First-principles data

Task: estimate the HSE result for an Y substitutional on Hf neighboring a F substitutional on O in m-HfO2 (lowest-energy configuration for each charge state) (remark: the supercell may bias an open shell's anisotropy; not checked against measurements).
Answer: lowest eigenvalue of the elastic dipole tensor in charge state +1, with the Fermi level at the VBM (positive for lattice expansion) 6.4 eV, intermediate principal double-force moment of the defect (elastic dipole, positive = expansive), charge +1, Fermi level at the top of the valence band 10.3 eV and elastic dipole tensor, max. principal value (q = +1, E_F at VBM, > 0 for expansion) 10.6 eV

Q: What does rev-vdW-DF2 give for the band of the bend of CH bonded to two C and Hf (the 7th highest in wavenumber of 7 such; 2 modes per cell) at the reacting site after the step O-H* + Hf(MeCp)2Me(OMe) → O-Hf(MeCp)Me(OMe)* + MeCpH on OH-terminated α-cristobalite SiO2(101) with 4.9 single Si-OH groups per nm² (in-plane cell area of 1.6 nm²) (remark: such values missed their lab check in r2SCAN+rVV10; the product may have lower forms)?
A: The ω_harm (intensity-weighted mean) is 798 cm-1.

Task: estimate the r²SCAN with semicore states result for a Zn atom (bonded to 4 O at 1.95 to 2.01 Å) in amorphous In-Zn-O with In:Zn = 1:5 (pristine, quenched model 3) (remark: such values missed their lab check; a learned potential made the glass).
Answer: ⁶⁷Zn C_Q 20.5 MHz

Task: estimate the r²SCAN result for polar orthorhombic (Pca21) HfO2 with Y on 3.12% of the cation sites and H on 1.56% of the anion sites (stress-free, one quasi-random Hf31YO63H cell, uniform polarization reversal with oxygen crossing the cation planes, through Pbcm) (remark: not checked against measurements).
Answer: activation barrier for ferroelectric switching 177.1 meV per formula unit, energy difference between the reversed and initial states at fixed dopant positions 0.0 meV per formula unit and P_s = ΔP/2 along the c axis 68.7 μC/cm²

Q: What does r²SCAN + T-matrix and Boltzmann transport give for a H substitutional on O in corundum (Al2O3) (1×10²⁰ defects per cm³, -2 charge state, spin 1/2, H relaxed to an interstitial-like position next to its vacated site, excluding scattering by free carriers) (remark: this method missed its lab check on dopants that give free carriers; the defect's scattering is probably a little low; leaves out scattering by the defect's spin or reorientation)?
A: The avg. phonon-defect relaxation rate 1/τ_def (f = 2 THz) is 4.9 ns⁻¹, the avg. phonon-defect relaxation rate 1/τ_def (f = 3 THz) is 41 ns⁻¹, the avg. phonon-defect relaxation rate 1/τ_def (f = 4 THz) is 280 ns⁻¹, the avg. phonon-defect relaxation rate 1/τ_def (f = 6 THz) is 200 ns⁻¹, the avg. phonon-defect relaxation rate 1/τ_def (f = 8 THz) is 190 ns⁻¹ and the avg. phonon-defect relaxation rate 1/τ_def (f = 12 THz) is 210 ns⁻¹.

Q: What does DD-r²SCAN give for an O interstitial defect neighboring Si on the C site in 4H-SiC (P6_3mc) (lowest-energy configuration for each charge state) (remark: its two charges lie on unlike sites or axes; not checked against measurements)?
A: The E(2+/0) - E_VBM is 1.47 eV, the dε(+2/0)/dP, referenced to the VBM is 18 meV/GPa and the linear pressure coefficient of E_CBM − ε(+2/0) is -15 meV/GPa.

Q: What does harmonic transition-state theory on RPBE//rev-vdW-DF2 give for the reaction SiH3CH3* → CH3* + SiH3* on Si-terminated TaSi2(10-12) precovered with 11.8 Si per nm² (1.53 nm² cell)?
A: The log10(k_rev/s⁻¹) at 300 °C, per site at unit coverages is -12.6 and the log10 of the reactive sticking probability at 300 °C is -19.1.

Task: estimate the r²SCAN on HSE06 geometries result for a Rh substitutional on Sn in tetragonal rutile SnO2 (charge 0, spin 1/2, about D2h symmetry, nucleus: Rh with 6 O at 1.97 to 2.01 Å, part of the defect and with the most spin) (remark: transition-metal guests' couplings missed their lab check; the orbital term is left out, and may be large).
Answer: A_iso(¹⁰³Rh) 41.7 MHz and anisotropic ¹⁰³Rh hyperfine constant b (A∥ = a + 2b) 19.8 MHz

Q: What does ωB97M-V/SMD//B3LYP-D4 with 12 explicit outer waters give for the aqueous equilibrium [Cd(C2O4)(H2O)4] ⇌ [Cd(C2O4)(OH)(H2O)3]⁻ + H⁺ (ligand, in any protonation state: oxalate) (remark: this method missed its lab check; the method's mean absolute error on like measurements is 1.6 log units)?
A: The −log K_a at 25 °C is 10.2 and the ΔG°_rxn(25 °C) is 58.5 kJ mol⁻¹.

Task: estimate the HSE06 ΔSCF on r²SCAN+rVV10 geometries result for an I atom (bonded to Hf, and to Zr of the surface; I-Hf 2.95 Å, I-surface Zr 3.06 Å) of intact adsorbed HfI4 on pristine monoclinic ZrO2(-111) (adsorbed at an areal density of 0.75/nm²) (remark: not checked against measurements).
Answer: I 3d5/2 XPS chemical shift referenced to the I atom bonded to Hf in the free HfI4 molecule -1.96 eV

Task: estimate the r²SCAN result for C substituting for Si at the Σ3 (111)[1-10] symmetric tilt grain boundary in diamond-cubic Si (most stable site, charge 0, one solute atom per 1.16 nm²).
Answer: minimum C-Si distance from the solute 2.01 Å, Bader charge on the C solute atom -2.44 e and volume of the Voronoi polyhedron around the C solute 13.7 Å^3

Q: What does r²SCAN+rVV10 give for the Ruddlesden-Popper phase Ba5Ti4O13 (stress-free, space group Fmm2) (remark: not checked against measurements)?
A: The mean barium–ligand distance is 2.812 Å, the shortest Ba–X bond (X = any bonded atom) is 2.731 Å, the effective CN of Ba atoms is 10.7, the largest barium shift from the ideal position is 0.10 Å, the mean titanium–ligand distance is 1.964 Å and the shortest Ti–X bond (X = any bonded atom) is 1.868 Å.